DFT results

SnMg$_{2}$GeSe$_{6}$ (space group #146) by r2SCAN -> E$_{form}$ -0.7 eV atom⁻¹
Cu3Au-type InPt$_{3}$ by r2SCAN -> electron-phonon coupling parameter 0.433, average distance an electron travels between collisions at 300 K 5.472 nm
Ni$_{2}$LaGe (space group #166) by PBEsol -> (ρλ)_ab 8.759 10⁻¹⁶ Ω m², (ρλ)_c 25.33 10⁻¹⁶ Ω m², Poisson's ratio ν$_{H}$ in the Hill approximation 0.365, v$_{L}$ (polycrystal) 4.276 km s⁻¹, transverse acoustic velocity v$_{T}$ in polycrystalline form 1.969 km s⁻¹, Debye temperature from elastic wave velocities 254.3 K
Al$_{2}$PtV (space group #123) by PET-OMAD-S (machine-learned potential) -> polycrystalline shear modulus in the Voigt-Reuss-Hill approximation 73.25 GPa, VRH Young's modulus 191.7 GPa, single-crystal elastic constant C11 254.4 GPa, single-crystal elastic constant C12 115.9 GPa, single-crystal elastic constant C13 134.8 GPa, single-crystal elastic constant C33 222.4 GPa
Ga2TaAsO8 (space group Cmmm), -2.4% biaxial strain in the (010) plane by r2SCAN+D3(BJ)-ATM+SOC -> volume per atom 10 Å3/atom
Bi$_{4}$Ga$_{4}$CdSe (space group #160) by PET-OMAD-S (machine-learned potential) -> polycrystalline shear modulus in the Voigt-Reuss-Hill approximation 16.11 GPa, VRH Young's modulus 42.81 GPa, single-crystal elastic constant C11 67.93 GPa, single-crystal elastic constant C12 31.60 GPa, single-crystal elastic constant C13 25.94 GPa, single-crystal elastic constant C33 72.63 GPa
ZnMgLi$_{2}$ (space group #225) by PBEsol -> E$_{form}$ -0.1 eV atom⁻¹
LaYO3 (space group C2/m) by r2SCAN -> average distance d$_{avg}$ from Y to the 7 nearest atoms 2.434 angstrom, average distance d$_{avg}$ from La to the 7 nearest atoms 2.489 angstrom
IrHf$_{3}$Zr$_{2}$ (space group #166) by MACE-MPA-0 (machine-learned potential) -> volume per atom 21 Å3/atom
CdCaC$_{4}$N$_{4}$S$_{4}$ (space group #5) by PET-OMAD-S (machine-learned potential) -> incompressibility 11 GPa
ZnHgTe2 (space group P-4m2) by TASK -> computed lowest direct bandgap 1.014 eV
Sr2Ca4TeSe5 (space group C2) by r2SCAN -> static dielectric constant 12